DFT results

Compound	Case	Method	Remark	Result
cluster of 4 Fe atoms on Cu(111)	lowest-energy structure found, unreacted with the surface	r²SCAN+rVV10	this method missed its lab check	per-atom dissociation energy of the supported cluster into isolated adatoms 0.60 eV; detachment energy of one atom to an isolated adatom 0.91 eV; E/atom above the bulk metal 1.26 eV; binding energy per atom relative to free atoms (positive = bound) 3.62 eV; energy to split into supported clusters of 2 and 2 atoms 1.73 eV
adsorbed gold cluster of 3 atoms on clean InP(110)	lowest-energy structure found, unreacted with the surface	r²SCAN+rVV10	this method missed its lab check	per-atom dissociation energy of the supported cluster into isolated adatoms 0.53 eV; detachment energy of one atom to an isolated adatom 0.51 eV; E/atom above the bulk metal 0.67 eV; binding energy per atom relative to free atoms (positive = bound) 3.15 eV
Ir_6 on Si(111) terminated with 1 ML CH3, counted as one CH3 per top Si atom	lowest-energy structure found, unreacted with the surface	r²SCAN+rVV10	this method missed its lab check; may include a change of the surface itself; an atom lies within the surface; includes the cost of raising sunken adatoms to the surface; a larger cell may hold a lower, longer shape; rests on an intact structure that is metastable against reacting with the surface	per-atom dissociation energy of the supported cluster into isolated adatoms -1.48 eV
Zn_2 cluster on β-Si3N4(10-10) with 4.5 NH2 and 4.5 NH groups per nm²	lowest-energy structure found, unreacted with the surface	rev-vdW-DF2	the same calculation in r2SCAN+rVV10 missed its lab check	per-atom dissociation energy of the supported cluster into isolated adatoms 0.03 eV; detachment energy of one atom to an isolated adatom 0.06 eV; E/atom above the bulk metal 0.88 eV; binding energy per atom relative to free atoms (positive = bound) 0.22 eV
Ir5 cluster adsorbed on the clean (-111) surface of monoclinic ZrO2	lowest-energy structure found, unreacted with the surface	rev-vdW-DF2	the same calculation in r2SCAN+rVV10 missed its lab check; rests on an intact structure that is metastable against reacting with the surface	per-atom dissociation energy of the supported cluster into isolated adatoms 2.03 eV; detachment energy of one atom to an isolated adatom 2.59 eV; energy to split into supported clusters of 3 and 2 atoms 2.88 eV
a 4-atom Mo cluster on bare IrO2(110)	lowest form found, unreacted with the surface	RPBE	the same calculation in r2SCAN+rVV10 missed its lab check; may include a change of the surface itself; rests on an intact structure that is metastable against reacting with the surface; the thin slab distorts	per-atom dissociation energy of the supported cluster into isolated adatoms 0.52 eV; detachment energy of one atom to an isolated adatom 0.81 eV; E/atom above the bulk metal 0.81 eV; binding energy per atom relative to free atoms (positive = bound) 4.84 eV; energy to split into supported clusters of 2 and 2 atoms 0.20 eV
a 2-atom Ta cluster on Mo(110), with half a layer of O in threefold hollows (2×1)	lowest form found, including any reaction with the surface	PBEsol	the same calculation in r2SCAN+rVV10 missed its lab check; it reacts with the surface, and a lower structure may well be missing	per-atom dissociation energy of the supported cluster into isolated adatoms 1.17 eV; E/atom above the bulk metal 0.27 eV; binding energy per atom relative to free atoms (positive = bound) 8.66 eV
Au_3 cluster on TiN(111) with F at 100% of the next-layer N sites	lowest-energy structure found, unreacted with the surface	RPBE	the same calculation in r2SCAN+rVV10 missed its lab check; the intact adatom is only metastable; rests on an intact structure that is metastable against reacting with the surface; an idealized termination	per-atom dissociation energy of the supported cluster into isolated adatoms 1.05 eV; detachment energy of one atom to an isolated adatom 1.18 eV
cluster of 2 Ta atoms on the clean rutile TiO2(110) surface	lowest-energy structure found, unreacted with the surface	HSE06+D3(BJ)//r²SCAN+rVV10	the same calculation in r2SCAN+rVV10 missed its lab check; rests on an intact structure that is metastable against reacting with the surface; the program warned about an electronic state; depends on the slab's thickness	per-atom dissociation energy of the supported cluster into isolated adatoms 0.87 eV; detachment energy of one atom to an isolated adatom 1.74 eV; binding energy per atom relative to free atoms (positive = bound) 6.00 eV
Ti_4 cluster on 1L-MoTe2	lowest-energy structure found, unreacted with the surface	HSE06+D3(BJ)//r²SCAN+rVV10	the same calculation in r2SCAN+rVV10 missed its lab check; rests on an intact structure that is metastable against reacting with the surface; the program warned about an electronic state	per-atom dissociation energy of the supported cluster into isolated adatoms 0.80 eV; binding energy per atom relative to free atoms (positive = bound) 2.78 eV; energy to split into supported clusters of 2 and 2 atoms 1.50 eV
adsorbed iron cluster of 4 atoms on clean NiAl(110)	lowest-energy structure found, unreacted with the surface	r²SCAN+rVV10	this method missed its lab check	per-atom dissociation energy of the supported cluster into isolated adatoms 0.23 eV; detachment energy of one atom to an isolated adatom 0.37 eV; E/atom above the bulk metal 1.11 eV; binding energy per atom relative to free atoms (positive = bound) 3.78 eV; energy to split into supported clusters of 2 and 2 atoms 0.71 eV
a 2-atom Ru cluster on hydroxylated monoclinic HfO2(-111), with 2.3 terminal OH and 2.3 bridging OH per nm²	lowest form found, unreacted with the surface	r²SCAN+rVV10	this method missed its lab check; the intact adatom is only metastable; rests on an intact structure that is metastable against reacting with the surface	per-atom dissociation energy of the supported cluster into isolated adatoms 0.31 eV; detachment energy of one atom to an isolated adatom 0.61 eV
a 5-atom Mg cluster on Ag(111)	lowest form found, unreacted with the surface	r²SCAN+rVV10	this method missed its lab check	per-atom dissociation energy of the supported cluster into isolated adatoms 0.19 eV; detachment energy of one atom to an isolated adatom 0.36 eV; E/atom above the bulk metal 0.10 eV; binding energy per atom relative to free atoms (positive = bound) 1.72 eV; energy to split into supported clusters of 3 and 2 atoms 0.43 eV
cluster of 2 Mn atoms on the clean Ta termination of θ-TaN(0001)	lowest-energy structure found, unreacted with the surface	RPBE	the same calculation in r2SCAN+rVV10 missed its lab check; its magnetic state differs between methods	per-atom dissociation energy of the supported cluster into isolated adatoms -0.07 eV; detachment energy of one atom to an isolated adatom -0.15 eV; binding energy per atom relative to free atoms (positive = bound) 2.94 eV
cluster of 5 Mg atoms on Ir(111)	lowest-energy structure found, unreacted with the surface	r²SCAN+rVV10	this method missed its lab check	per-atom dissociation energy of the supported cluster into isolated adatoms -0.14 eV; detachment energy of one atom to an isolated adatom -0.17 eV; E/atom above the bulk metal -1.04 eV; binding energy per atom relative to free atoms (positive = bound) 2.85 eV; energy to split into supported clusters of 3 and 2 atoms -0.26 eV
adsorbed indium cluster of 4 atoms on clean TaC(100)	lowest-energy structure found, unreacted with the surface	r²SCAN+rVV10	this method missed its lab check	per-atom dissociation energy of the supported cluster into isolated adatoms 0.37 eV; detachment energy of one atom to an isolated adatom 0.61 eV; binding energy per atom relative to free atoms (positive = bound) 2.84 eV; energy to split into supported clusters of 2 and 2 atoms 0.41 eV